Calculations on tetragonal ScRhSn4 (I4/mcm, #140) with r²SCAN yield a DOS at the Fermi level (SOC included) of 0.36 per eV per atom. With r²SCAN, we obtain for Zr3PdPtAuZn3 (P-6) a DOS at the Fermi level (SOC included) of 0.62 per eV per atom. With r²SCAN, we obtain for monoclinic Hf3Ir7Si4 (C2/m, #12) a DOS at the Fermi level (SOC included) of 0.34 per eV per atom and a binding energy per atom relative to free atoms (SOC included) of 6.81 eV/atom. Calculations on tetragonal Ta2MnCoIr2Zn2 (P-4m2, #115) with r²SCAN yield a DOS at the Fermi level (SOC included) of 0.31 per eV per atom and a binding energy per atom relative to free atoms (SOC included) of 5.24 eV/atom.